Crystal & Case & Method & Remark & Energy relative to the polar form [meV per 4-atom cell] \\
\hline
an SnS-type monolayer of GeSe & at -2% biaxial strain, in a form with the cell's two metals shifted opposite ways, on the polar form's lattice & r2SCAN+rVV10 & not checked against measurements; the gap closes away from the polar form, so it's sensitive to the k-mesh & 221.19 \\
single SnSe sheet adopting the SnS crystal structure & at -2% strain along the zigzag axis with the other axis held, in a form with the cell's two metals shifted opposite ways, on the polar form's lattice & r2SCAN+rVV10 & not checked against measurements & 60.84 \\
single GeS sheet adopting the SnS crystal structure & at -2% strain along the zigzag axis with the other axis held, in a form with the cell's two metals shifted opposite ways, on the polar form's lattice & r²SCAN & not checked against measurements & 263.10 \\
1L-SnS (SnS-type) & at +4% biaxial strain, in a form with the cell's two metals shifted opposite ways, on the polar form's lattice & r2SCAN+rVV10 & not checked against measurements & 98.34 \\